DFT results

With HSE06 ΔSCF on r2SCAN+rVV10 geometries, we obtain for a C atom (in C7H9Mn; bonded to 3 C and Mn) of the adsorbed product of the step Si-H* + Mn(EtCp)2 → Si-Mn(EtCp)* + EtCpH on H-terminated Si(100)-(2×1) (one H per dimer atom) (coverage 0.85 × 10¹⁴ cm⁻²) (remark: its lab check passed, but had no case like this; the product may have lower forms) an EB(C 1s) (adsorbate-free surface E_vac = 0, calibrated to one experimental line) of 289.63 eV.

Calculations on a C atom (in C3H9Si; bonded to 3 H and Si; one of 3 alike) of the adsorbed product of the step O-H* + SiMe3(NMe2) → O-SiMe3* + HNMe2 on surface-hydroxylated m-ZrO2(001) (7.5 OH_br/nm²) (coverage 0.93 × 10¹⁴ cm⁻²) with r2SCAN ΔSCF on r2SCAN+rVV10 geometries (remark: its lab check passed, but had no case like this; the product may have lower forms) yield an EB(C 1s) (adsorbate-free surface E_vac = 0, calibrated to one experimental line) of 288.93 eV.

Calculations on a C atom (bonded to 3 H and N; C-N 1.49 Å) of intact adsorbed Zr(NEtMe)4 on bare β-Si3N4 (0001) surface (coverage 0.67 × 10¹⁴ cm⁻²) with r2SCAN ΔSCF on r2SCAN+rVV10 geometries (remark: its lab check passed, but had no case like this; the surface is metastable, as it has a lower form; partly dissociated, with a bond stretched by over 18%) yield an EB(C 1s) (adsorbate-free surface E_vac = 0, calibrated to one experimental line) of 290.46 eV.

With r2SCAN ΔSCF on r2SCAN+rVV10 geometries, we obtain for a C atom (in C4H10AlO; bonded to 3 H and Al) of the adsorbed product of the step AlMe2(OiPr) → AlMe(OiPr)* + Me* on clean wurtzite ZnO(10-10) (coverage 0.75 × 10¹⁴ cm⁻²) (remark: its lab check passed, but had no case like this; the product may have lower forms) an EB(C 1s) (adsorbate-free surface E_vac = 0, calibrated to one experimental line) of 288.68 eV.

Calculations on a C atom (bonded to 3 H and C; one of 2 alike) of intact adsorbed acetylacetone (enol) on surface-fluorinated monoclinic HfO2(001) bearing 7.6 bridging fluorine atoms per square nanometer (coverage 0.95 × 10¹⁴ cm⁻²) with r2SCAN ΔSCF on r2SCAN+rVV10 geometries (remark: its lab check passed, but had no case like this; one of several forms of this termination; the surface is metastable, as it has a lower form) yield an EB(C 1s) (adsorbate-free surface E_vac = 0, calibrated to one experimental line) of 291.18 eV.

With r2SCAN ΔSCF on r2SCAN+rVV10 geometries, we obtain for a C atom (bonded to 3 H and C) of intact adsorbed EtSH on adsorbate-free 4H-SiC(11-20) surface (coverage 0.93 × 10¹⁴ cm⁻²) (remark: its lab check passed, but had no case like this; at best metastable, as a reacted form is lower) an EB(C 1s) (adsorbate-free surface E_vac = 0, calibrated to one experimental line) of 290.68 eV, a C 1s binding energy shift relative to the substrate peak of 2.88 eV, a C 1s BE shift from the substrate line (initial-state part only) of 0.99 eV and a ΔBE_final(C 1s) vs. substrate peak of 1.89 eV.

With r2SCAN ΔSCF on r2SCAN+rVV10 geometries, we obtain for a C atom (in a molecule with no bond to the surface; bonded to N and 3 C; one of 2 alike) of intact adsorbed SiH2(NHtBu)2 on hydroxylated α-Al2O3(0001) surface with 15.3 bridging OH groups per nm² (coverage 0.73 × 10¹⁴ cm⁻²) (remark: its lab check passed, but had no case like this) an EB(C 1s) (adsorbate-free surface E_vac = 0, calibrated to one experimental line) of 290.63 eV.

With PBEsol ΔSCF on r2SCAN+rVV10 geometries, we obtain for a C atom (bonded to 3 H and Pt; one of 3 alike) of intact adsorbed Pt(MeCp)Me3 on bare Ru(0001) (coverage 0.99 per nm²) (remark: its lab check passed, but had no case like this; partly dissociated, with a bond stretched by over 18%; at best metastable, as a reacted form is lower) an EB(C 1s) (EF = 0, calibrated to one experimental line) of 283.33 eV.

With r2SCAN ΔSCF on r2SCAN+rVV10 geometries, we obtain for a C atom (in C2H5S; bonded to 2 H, C and S) of reacted EtSH (split into C2H5S (on Ti) and H (on Ti)) on adsorbate-free Ti(0001) (coverage 0.84 × 10¹⁴ cm⁻²) (remark: its lab check passed, but had no case like this; other products may be lower) an EB(C 1s) (EF = 0, calibrated to one experimental line) of 285.03 eV.

Calculations on a C atom (in C5H5; bonded to H and 2 C, and to Al of the surface) of the adsorbed product of the step CoCp2 → Co(C5H5)* + C5H5* on adsorbate-free Al(111) (coverage 0.91 × 10¹⁴ cm⁻²) with RPBE ΔSCF on r2SCAN+rVV10 geometries (remark: its lab check passed, but had no case like this; the product may have lower forms) yield an EB(C 1s) (EF = 0, calibrated to one experimental line) of 284.22 eV.

Calculations on a C atom (in CH3In; bonded to 3 H and In) of the adsorbed product of the step InMe2* → InMe* + Me* (earlier: InMe3 dissociates at its bond to Me) on bare TiN(100) (coverage 0.86 per nm²) with r2SCAN ΔSCF on r2SCAN+rVV10 geometries (remark: its lab check passed, but had no case like this; the program warned about the relaxation's electronic state; the product may have lower forms) yield an EB(C 1s) (EF = 0, calibrated to one experimental line) of 283.97 eV.

With r2SCAN ΔSCF on r2SCAN+rVV10 geometries, we obtain for a C atom (bonded to 3 H and O; one of 3 alike) of intact adsorbed SiPh(OMe)3 on adsorbate-free Mo(110) (coverage 0.65 × 10¹⁴ cm⁻²) (remark: its lab check passed, but had no case like this) an EB(C 1s) (EF = 0, calibrated to one experimental line) of 286.73 eV.

Calculations on a C atom (bonded to H, 2 C and Ir; C-C 1.45 to 1.53 Å, C-Ir 2.17 Å) of intact adsorbed (1,3-cyclohexadiene)(methylcyclopentadienyl)iridium on O-covered Ir(111) (0.25 ML, fcc sites, 2×2) (coverage 0.98 × 10¹⁴ cm⁻²) with RPBE ΔSCF on r2SCAN+rVV10 geometries (remark: its lab check passed, but had no case like this; partly dissociated, with a bond stretched by over 18%; a bond of the surface opens) yield an EB(C 1s) (EF = 0, calibrated to one experimental line) of 283.51 eV.

Calculations on a C atom (in C2H6N; bonded to 3 H and N, and to Ta of the surface; one of 2 alike) of reacted SiMe2(NMe2)2 (split into C4H12NSi (on Ta) and C2H6N (on Ta)) on bare θ-TaN(0001), ending in Ta (coverage 1.12 per nm²) with RPBE ΔSCF on r2SCAN+rVV10 geometries (remark: its lab check passed, but had no case like this; the surface is metastable, as it has a lower form; other products may be lower) yield an EB(C 1s) (EF = 0, calibrated to one experimental line) of 285.74 eV.

With HSE06 ΔSCF on r2SCAN+rVV10 geometries, we obtain for a C atom (in C5H7NiO2; bonded to O and 2 C; one of 2 alike) of the adsorbed product of the step O-H* + Ni(acac)2 → O-Ni(acac)* + Hacac on OH-terminated α-cristobalite SiO2(101) bearing 4.9 single Si–OH groups per square nanometer (coverage 0.61 × 10¹⁴ cm⁻²) (remark: its lab check passed, but had no case like this; the product may have lower forms) an EB(C 1s) (adsorbate-free surface E_vac = 0, calibrated to one experimental line) of 292.98 eV.

With r2SCAN ΔSCF on r2SCAN+rVV10 geometries, we obtain for a C atom (in C2H6N; bonded to 3 H and N; one of 4 alike) of the adsorbed product of the step Ti(NMe2)3* → Ti(NMe2)2* + NMe2* (earlier: Ti(NMe2)4 dissociates at its bond to NMe2) on bare Cu(111) (coverage 1.14 per nm²) (remark: its lab check passed, but had no case like this; the product may have lower forms) an EB(C 1s) (EF = 0, calibrated to one experimental line) of 285.18 eV.